DFT results

Formula	Case	Theory	Remark	Transition level above valence band of ZnO (+3/+2) [eV]	Transition level above valence band of ZnO (+2/+1) [eV]
N on O's site with added H near the interface of amorphous Al2O3 on ZnO(11-20)	2.3 Å into the ZnO from interface 1	r2SCAN	one site in one model; one charge is only metastable; the passivant doesn't stay bonded at the defect; the same calculation in HSE06 missed its lab check	-0.29	-0.14